First-principles data

an O vacancy with added F near the interface of amorphous ZrO2 on amorphous Al2O3, 0.1 Å into the amorphous Al2O3 from interface 1; r²SCAN (remark: one site in one model; includes a wider rearrangement of the stack; a lower structure may be missing; not checked against measurements); binding energy (positive if bound) relative to interstitial F 5.5 Å into the amorphous Al2O3 (Fermi level at the VBM of amorphous ZrO2): 1.84 eV; binding energy (positive if bound) relative to interstitial F 5.5 Å into the amorphous Al2O3 (Fermi level at mid-gap of amorphous ZrO2): 1.84 eV